DFT results

optB88-vdW//rev-vdW-DF2 predicts that the Hf(NH)F*-to-Hf(HF)N* step over the Hf/N-terminated HfN(100) facet (remark: the same calculation in rev-vdW-DF2 missed its lab check; probably too high; no saddle, and the path may rise further; a reactant or product has no intact minimum) has an E_max(proposed path) − E(adsorbed reactant) of 3.10 eV.
rev-vdW-DF2 predicts that the transition state for diffusion of C into the Al-terminated NiAl(100) surface (1.5 C atoms/nm², between its most stable site on the surface and that up to 2.15 Å deep) (remark: the saddle leads to a state with a displaced host atom) has a vertical offset of C above the highest atoms of the clean substrate of -0.77 Å, a nearest-neighbor C–Ni distance of 1.99 Å, a nearest-neighbor C–Al distance of 2.01 Å and a Bader charge of the carbon atom of -1.55 e.
r²SCAN on HSE06 geometries predicts that the vacancy–Ca complex (V_O–Ca_Zr) in monoclinic zirconium oxide (charge -1, spin 1/2, on the O site with 3 Zr at a mean 2.09 Å, about C1 symmetry, nucleus: Zr with 7 O at 2.06 to 2.27 Å, 3.4 Å from the atom with the most spin) (remark: not checked against measurements) has a CQ(⁹¹Zr) of -26.2 MHz.
r2SCAN meta-GGA predicts that the vacancy–P complex (V_Ge–P_Ge) in alpha-quartz germanium oxide (in the q = -1 charge state) (remark: such values missed their lab check) has an O 1s binding energy shift relative to defect-free bulk in the initial-state approximation (single atom 5.0 Å from the defect centre) of -0.80 eV, an O 1s binding energy shift relative to defect-free bulk in the initial-state approximation (single atom 5.2 Å from the defect centre) of -0.81 eV and an O 1s binding energy shift relative to defect-free bulk in the initial-state approximation (single atom 5.7 Å from the defect centre) of -1.46 eV.
HSE06 on r²SCAN geometries predicts that an O atom (bonded to 1 In, 1 Ga and 2 Zn; 3.31 Å from the defect) at an O vacancy holding one H (charge +1; as H on metal; the missing O was bonded to 1 In, 2 Ga and 1 Zn; nearest metals Ga at 2.0 Å, Zn at 2.1 Å, In at 2.3 Å, Ga at 2.4 Å and Ga at 3.4 Å) in amorphous InGaZnO_x (In/Ga/Zn molar ratio 2/3/1) (remark: such values missed their lab check; a learned potential made the glass; includes a lasting rearrangement of the glass) has a C_Q (e²qQ/h) of ¹⁷O of -1.57 MHz.
rev-vdW-DF2 gives HI_ads → H_ads + I_ads on Ni₂Al₃(101̄1), Al-terminated (remark: the saddle is mainly another motion than the bond's breaking) a dTS(I-H), breaking bond of 1.71 Å, a magnitude of the TS imaginary frequency with the slab atoms held fixed of 62 cm⁻¹, a net Bader charge of the adsorbate at the transition state of -0.23 e and a ZPE correction to the forward barrier of -0.02 eV.
r2SCAN meta-GGA predicts that an O atom (bonded to 3 In and 1 Zn; 2.70 Å from the defect) at an O vacancy with one H 2.5 Å away (charge -1; as H on metal; the missing O was bonded to 4 In; the metals nearest to the vacant site are In at 1.9 Å, In at 2.0 Å, In at 2.5 Å, In at 2.7 Å and Ga at 3.6 Å) in InGaZnO₄ in a low-density amorphous state at 5.53 g/cm³ (remark: such values missed their lab check; a learned potential made the glass; metals trap two of the electrons, and in HSE06 such forms are almost never as stable as charge +1; includes a lasting rearrangement of the glass) has a C_Q (e²qQ/h) of ¹⁷O of 0.72 MHz and an asymmetry parameter η of the electric field gradient tensor of 0.52.
r²SCAN+rVV10 gives the band of the bend of OH bonded to Si (mixed with the Si-O stretch of OH bonded to Si; motion of the slab's own bonds; 3 modes per cell) at the reacting site before the step O-H* + Hf(OiPr)4 → O-Hf(OiPr)3* + iPrOH on α-cristobalite SiO₂(101) surface with 4.9 single silanol groups per nm² (cell area 1.6 nm²) (remark: such values missed their lab check in r2SCAN+rVV10) a lowest harmonic frequency in the band of 978 cm⁻¹ and a harmonic wavenumber of the highest mode in the band of 983 cm⁻¹.